Simulation summary

BaInP (barium indium phosphide) (Pnma, no. 62) by PBEsol -> N(E) within ~0.4 eV of EF 0.198 states/eV per atom